DFT results

Compound	Space group	Case	Method	Remark	Result
sixth transition state in the aqueous cleavage of the Si-N bond of Si(NH2)2(OH)-N(SiH3)2 (a cluster model of silicon nitride) by HF with H3PO4	-	3 further explicit waters, etchant at 1 mol/L, its parts already together, associative path; at this point: 2 H transfers	ωB97M-V/SMD//B3LYP-D4	-	Si-N Wiberg bond order (bond to the leaving group) 0.57; intrinsic atomic orbital charge on the central Si 1.78 e; intrinsic atomic orbital charge on the leaving N -1.28 e
an antiparallel bilayer of CdI2-type ZnBr2 on GaSe sliding from AbbA BaC to AbbA CbA stacking	-	sites lettered from the bottom, anions in capitals, strained to a common lattice	r²SCAN+rVV10	not checked against measurements; rough, as the fitted sliding curve is poor	sliding barrier (out of AbbA BaC stacking) 12.43 meV per unit cell; sliding barrier per area (out of AbbA BaC stacking) 1.026 meV/Å²; sliding barrier (out of AbbA CbA stacking) 11.43 meV per unit cell
A-lanthanum oxide	-	Zr on the La site paired with H at an interstitial site ($\mathrm{Zr_{La}}$–$\mathrm{H_{i}}$), O site (4 × La, 2.37–2.45 Å), q = +2	r2SCAN meta-GGA	such values missed their lab check	initial-state O 1s binding-energy shift from the perfect crystal (one atom 0.5 Å from the defect's centre) 0.85 eV; initial-state O 1s binding-energy shift from the perfect crystal (one atom 2.4 Å from the defect's centre) 1.49 eV; initial-state O 1s binding-energy shift from the perfect crystal (one atom 2.7 Å from the defect's centre) 0.59 eV; initial-state O 1s binding-energy shift from the perfect crystal (one atom 2.8 Å from the defect's centre) 0.59 eV; initial-state O 1s binding-energy shift from the perfect crystal (one atom 3.1 Å from the defect's centre) -0.01 eV; initial-state O 1s binding-energy shift from the perfect crystal (mean over 2 atoms 3.3 Å from the defect's centre) 0.56 eV
NbBr5 adsorbed on Si-terminated NbSi2(10-12) precovered with 6.5 CH3 per nm²	-	1.53 nm² cell	RPBE//rev-vdW-DF2	the same calculation in rev-vdW-DF2 missed its lab check on clean surfaces; the surface itself rearranges; includes a transfer of charge that depends on the cell, and is probably overstated; it may split as it lands; may include a further rebuilding of the surface	adsorption energy (negative if bound) -0.07 eV
Si dangling bond (backed by two Si and one O) with added OH near the interface of SiO2 on Si0.75Ge0.25(001) strained to Si	-	Si$_{0.75}$Ge$_{0.25}$ side of interface 2, d = 0.8 Å	HISS	one site in one model; the site was built around H, so may be tight; a lower structure may be missing; not checked against measurements	binding energy (positive if bound) relative to a free OH radical (charge 0 before and after) 4.45 eV; binding energy (positive if bound) relative to a free OH radical (Fermi level at the VBM of Si0.75Ge0.25) 4.03 eV; binding energy (positive if bound) relative to a free OH radical (Fermi level at mid-gap of Si0.75Ge0.25) 4.45 eV; binding energy (positive if bound) relative to a free OH radical (Fermi level at the CBM of Si0.75Ge0.25) 4.45 eV
rhombohedral LaAlO3	R-3c	vacancy of Al, net spin 0 μB at charge -1 and 1 μB at charge -2	r2SCAN meta-GGA	one charge is never the lowest (negative U); the spin is unsure; this method missed its lab check	transition level above valence band (-1/-2) 0.10 eV; transition level below conduction band (-1/-2) 4.29 eV
regular near-interface Si-N bond for nitrided SiO$_{2}$ on polar-face 4H-SiC	-	0.3 Å into the amorphous SiO2 from interface 1, the Si face, (0001), of 4H-SiC against nitrided SiO2, total charge 0, reaction: among the atoms of Si-N + HCl, a step that breaks Si-C and Cl-H and forms Si-Cl, Si-C and N-H	r2SCAN meta-GGA	one path at one site in one model; not checked against measurements	energy of the final state relative to the neutral site alone and HCl in the gas 0.32 eV
OH-terminated Si(111) (one OH per top-layer Si)	-	etch step (*Si)3Si(OH) + HF(g) + HF(g) → (*Si)2SiF(OH) + *SiH + HF(g) (HF breaking the Si-Si back bond, with a second HF as the proton's relay), cell area 1.15 nm²	transition-state theory on RPBE//r²SCAN+rVV10	r2SCAN+rVV10 missed its lab check on barriers	log10 of the rate constant of crossing the barrier in s⁻¹ (from the adsorbed state, 25 °C) -18.7; log10 of the rate constant of crossing the barrier in s⁻¹ (from the adsorbed state, 250 °C) -4.6; log10 of the rate constant of crossing the barrier in s⁻¹ (from the adsorbed state, 600 °C) 3.1
the reaction Hf(NH2)CpCl3* → HfCpCl3* + NH2* on Hf/N-terminated HfN(100)	-	-	rev-vdW-DF2	-	Hf-N distance in the transition state (breaking bond) 2.92 Å; magnitude of the transition state's imaginary frequency (rigid slab) 220 cm-1; net Bader charge on the adsorbate in the transition state -1.28 e; zero-point correction to the forward barrier -0.01 eV
hydroxylated m-HfO$_{2}$($\bar{1}$11) termination (per nm²: 2.3 terminal OH, 2.3 μ-OH, 2.3 H$_{2}$O)	-	O atom (bonded to C, and to Hf of the surface) of intact adsorbed HCOOH, θ = 0.76 nm⁻²	r²SCAN ΔSCF on r²SCAN+rVV10 geometries	not checked against measurements; at best metastable, as a reacted form is lower	core-level O 1s binding-energy shift (relative to O bonded to C in gaseous HCOOH) -1.48 eV; initial-state part of the O 1s shift (relative to O bonded to C in gaseous HCOOH) 0.40 eV; final-state (screening) part of the O 1s shift (relative to O bonded to C in gaseous HCOOH) -1.88 eV
surface reaction Ir(CH$_{3}$C(O)CHC(CH$_{2}$)O)(CO)$_{2}$* = Ir(CO)$_{2}$* + CH$_{3}$C(O)CHC(CH$_{2}$)O* at Ir(100)	-	-	RPBE//rev-vdW-DF2	no saddle was found on the path	energy of the proposed path's top above the adsorbed reactant 0.45 eV
zinc-blende gallium phosphide	F$\bar{4}$3m	Mg on the Ga site paired with Mg on the Ga site ($\mathrm{Mg_{Ga}}$–$\mathrm{Mg_{Ga}}$), charge -1, spin 1/2, about C2v symmetry, nucleus: Ga with 4 P at 2.31 to 2.37 Å, 2.31 Å from the atom with the most spin, mean of 2 alike	HSE06 hybrid DFT	probably depends on the cell's size	net spin on the atom (in its Voronoi cell) -0.002 electrons; net s spin on the atom (in its PAW sphere) -0.003 electrons; net p spin on the atom (in its PAW sphere) -0.007 electrons; net d spin on the atom (in its PAW sphere) 0.009 electrons
wurtzite gallium nitride	P6$_{3}$mc	Ge on the Ga site paired with F at an interstitial site ($\mathrm{Ge_{Ga}}$–$\mathrm{F_{i}}$), charge +1, spin 1/2, about C1 symmetry, nucleus: F with 1 Ga at 1.87 Å, part of the defect, 2.15 Å from the atom with the most spin	DD-PBE0 on HSE06 geometries	this charge is never the stable one	isotropic ¹⁹F hyperfine coupling a 311 MHz; axial ¹⁹F hyperfine coupling b (A∥ = a + 2b) 137 MHz; net spin on the atom (in its Voronoi cell) 0.070 electrons
MoF$_{5}$ adsorbed on the N(CH$_{3}$)$_{2}$-precovered Si-terminated Mo$_{3}$Si(110) surface (3.0 N(CH$_{3}$)$_{2}$/nm²)	-	supercell area of 1.35 nm²	RPBE//rev-vdW-DF2	the same calculation in rev-vdW-DF2 missed its lab check on clean surfaces; the layer rearranges into a higher form than its reference, and a lower one may exist	adsorption energy (negative if bound) -0.87 eV
elementary step CH$_{3}$N(CH$_{3}$)CH$_{2}$C(CH$_{3}$)O* → CH$_{3}$N(CH$_{3}$)CHC(CH$_{3}$)O* + H* on the Al/Cu-terminated η2-CuAl(001) surface, with cell axes ordered b < c < a	-	-	harmonic transition-state theory on RPBE//rev-vdW-DF2	a much lower path may exist	log10 of the forward rate constant in s⁻¹ (200 °C) 3.0; log10 of the forward rate constant in s⁻¹ (300 °C) 5.0; log10 of the forward rate constant in s⁻¹ (400 °C) 6.4; log10 of the backward rate constant in s⁻¹ (300 °C, per site at unit coverages) 4.7; log10 of the reaction probability per collision from the gas (300 °C) -4.5
H$_{2}$ adsorbed on the Al-terminated Al$_{3}$Ta(110) surface precovered with 17.2 Al atoms/nm²	-	supercell area of 1.4 nm²	rev-vdW-DF2	a stray imaginary mode, so a lower structure may lie near	H-H bond length within the adsorbate 0.75 Å
initially bare Mo(110), then modified (added H: 3.6 per nm²)	-	recoil ejection of MoH from the surface, kick along the outward normal to the group MoH as a whole with ligands that it shared with its neighbours, which has 10 Mo-Mo and 2 H-Mo bonds to the surface and whose Mo lies 1.07 Å below the highest atom, 0.84 nm² cell at 0 K	r2SCAN meta-GGA	-	mean length of its Mo-Mo bonds to the surface (before the kick) 2.86 Å; mean length of its H-Mo bonds to the surface (before the kick) 1.98 Å; Mo-H bond length within the group (before the kick) 2.02 Å; total Bader charge of the group (before the kick) -0.37 e; Bader charge of the kicked Mo (before the kick) 0.08 e; mean Bader charge of the Mo bonded to it (before the kick) 0.05 e
a-Ga-Zn-O (cation ratio Ga:Zn = 5:1)	-	O atom (bonded to 2 Ga and 1 Zn; 3.36 Å from the defect) at interstitial H (charge -1; as a hydroxyl; nearest metals Ga at 2.4 Å, Ga at 2.5 Å, Ga at 2.6 Å, Ga at 2.6 Å and Ga at 2.9 Å)	r2SCAN meta-GGA	not checked against measurements; a learned potential made the glass; metals trap two of the electrons; includes a lasting rearrangement of the glass; without the cell's charged background, about 0.2 eV higher per unit of positive charge; with the core hole its sign may differ	initial-state O 1s binding-energy shift (relative to its element's mean in the defect-free film) 0.19 eV; initial-state O 1s binding-energy shift (relative to the same atom without the defect) 0.02 eV
Al$_{2}$O$_{3}$ film on the In$_{0.5}$Ga$_{0.5}$As(110) substrate	-	As atom (bonded to 1 Si at 2.42 Å, 1 Ga at 2.48 Å and 1 In at 2.67 Å; bonded to the added Si; 0.5 Å into the In0.5Ga0.5As from the interface) at a Ga dangling bond (backed by three As) with Si in place of the Ga (charge +1; spin moment 1 μB; 1.0 Å into the In0.5Ga0.5As from the interface) in a stack	HSE06 ΔSCF	atoms' shifts narrowly missed their lab check; one small model of the interface; the alloy is an ordered stand-in; the mean of any spin-split line	core-level As 3d binding-energy shift (relative to the mean line inside the In0.5Ga0.5As without the defect) 0.38 eV
CaF2	Fm-3m	Zn migration by the vacancy mechanism, path: the lowest for long-range travel, on Ca's site, paired with a vacancy of Ca, charge -2	r2SCAN meta-GGA	a rival form or path lies close; not checked against measurements	lowest principal value of the saddle's elastic dipole less the ground state's orientation average (positive if it expands the crystal) 0.2 eV; middle principal value of the saddle's elastic dipole less the ground state's orientation average (positive if it expands the crystal) 7.9 eV; highest principal value of the saddle's elastic dipole less the ground state's orientation average (positive if it expands the crystal) 13.0 eV
bixbyite In2O3	Ia-3	Se on O's site, net spin 0 μB at charge +2 and 1 μB at charge +1	HSE06 hybrid DFT	one charge is never the lowest (negative U); such values missed their lab check	relaxation energy (charge +2, from the geometry of charge +1) 1.83 eV; Huang Rhys factor (charge +2, from the geometry of charge +1) 51; effective phonon energy (charge +2, along the +2/+1 configuration coordinate) 33 meV; effective phonon energy (charge +1, along the +2/+1 configuration coordinate) 21 meV
AsH3 adsorbed on bare Cu(100)	-	coverage 0.99 per nm², intact	rev-vdW-DF2	the same calculation in r2SCAN+rVV10 missed its lab check	adsorption energy (negative if bound) -0.63 eV
the reactant complex of the gas-phase oxidative addition CoCl2 + N2H4 → Co(NH2)2Cl2	-	quartet	ωB97X-D3(BJ)	-	entropy at 298 K and 1 bar relative to the separated reactants -128.8 J/(mol K); total Hirshfeld charge on the first reactant's atoms -0.26 e; net spin population on the first reactant's atoms 2.92
bare Rh(111) slab	-	C atom (bonded to 3 H and C) of intact adsorbed HNEtMe, θ = 1.01 nm⁻²	r²SCAN on r²SCAN+rVV10 geometries	-	Bader charge of C (ground state) 0.02 e; Bader charge of C (with the core hole, counting its charge) -1.12 e; adsorbate's gain of Bader electrons with the core hole (which overstates the charge transfer) 0.36
a-In–Ga–Zn–O with cation ratio In:Ga:Zn = 1:1:2	-	O atom (bonded to 2 In and 2 Zn; 3.63 Å from the defect) at two interstitial H from a split H2 (charge 0; as one H on metal and a hydroxyl; the metals nearest to either H are Zn at 1.6 Å, Zn at 2.5 Å, In at 2.6 Å, In at 2.6 Å and In at 2.8 Å)	HSE06 on r²SCAN geometries	such values missed their lab check; a learned potential made the glass	quadrupole coupling C_Q of ¹⁷O -1.97 MHz
clean Ge(100)-p(2×2) surface with asymmetric dimers	-	O atom (bonded to C and Si, and to Ge of the surface) of intact adsorbed Si(OEt)4, θ = 0.78 nm⁻²	r²SCAN ΔSCF on r²SCAN+rVV10 geometries	its lab check passed, but had no case like this	core-level O 1s binding energy (from the vacuum level of the adsorbate-free surface, calibrated to one measured line) 537.93 eV
clean rhenium (0001) surface	-	reaction W(CO)6 → W(CO)5* + CO* (dissociative adsorption), 1.05 nm² supercell	r²SCAN+rVV10	-	zero-point correction to the adsorption energy before reaction -0.10 eV; zero-point correction to the reaction energy (from the separated reactants to the product) -0.07 eV
4H-silicon carbide	P6$_{3}$mc	Ga on the Si site paired with Mg on the Si site ($\mathrm{Ga_{Si}}$–$\mathrm{Mg_{Si}}$), 4H polytype, charge -1, spin 1, on the hexagonal site of Si and the quasi-cubic site of Si, about C1 symmetry, nucleus: Mg with 4 C at 2.06 to 2.16 Å, part of the defect, 2.11 Å from the atom with the most spin	HSE06 hybrid DFT	the ground state is unsure; the isotropic part lacks core polarization	principal ²⁵Mg hyperfine value (smallest in size) 2.89 MHz; principal ²⁵Mg hyperfine value (middle in size) 3.93 MHz; principal ²⁵Mg hyperfine value (largest in size) 8.89 MHz
the reaction HCOOH* → COOH* + H* on Ru(0001) precovered with 5.9 O per nm²	-	1.02 nm² cell	r²SCAN+rVV10//rev-vdW-DF2	the same calculation in rev-vdW-DF2 missed its lab check on clean surfaces' barriers; the barrier may be too high, as the path starts above the reactants' lowest state	activation barrier from the adsorbed reactant 0.77 eV; reverse activation barrier from the separately adsorbed products 0.90 eV; energy of the transition state less that on the clean surface, both relative to the gas 0.53 eV
bare Cu2O(111)	-	C atom (in C8H21N2Si; bonded to 3 H and C; one of 5 alike) of reacted SiH2(NHtBu)2 (split into C8H21N2Si (on Cu and O) and OH (with O from the slab, with no bond to the surface)), coverage 0.81 per nm²	HSE06 ΔSCF on r²SCAN+rVV10 geometries	not checked against measurements; another termination may be more stable; the surface is metastable, as it has a lower form; includes a rearrangement of the slab; other products may be lower	core-level C 1s binding-energy shift (relative to C bonded to 3 H and C in gaseous SiH2(NHtBu)2) -0.37 eV
gas-phase abstraction W((CH3)3CN)2(N(CH3)2)2 + H → W(CH3C(CH2)(CH3)N)((CH3)3CN)(N(CH3)2)2 + H2	-	-	ωB97X-D3(BJ)	-	reaction entropy at 298 K and 1 bar 33.3 J/(mol K); zero-point contribution to the reaction enthalpy -12.4 kJ/mol
Nb	Im-3m	in shear on (110) along [001], other stresses relaxed	RPBE	past the first instability in r2SCAN	true shear stress (at 35% shear strain) 14.9 GPa; true shear stress (at 38.5% shear strain) 15.2 GPa; true shear stress (at 40.2% shear strain) 14.9 GPa; true shear stress (at 42% shear strain) 14.6 GPa